{"formula": "Ru(101̄0) (clean surface)", "case": "reaction [C6H6N]* + MoCl5 → Cl* + [C6H6N]MoCl4* at a full inhibitor layer of aniline (bound by aniline → C6H6N* + ½ H2; 3.3 per nm²), lateral cell area: 0.92 nm²", "xc": "r2SCAN+rVV10", "remark": "its electronic state is in doubt; r2SCAN+rVV10's magnetism here may be an artefact", "transition-state Bader charge of the reacting Ru atom [e]": 0.28, "transition-state Bader charge of the reacting N atom [e]": -1.19, "transition-state Bader charge of the reacting Mo atom [e]": 1.87, "transition-state Bader charge of the reacting Cl atom [e]": -0.57}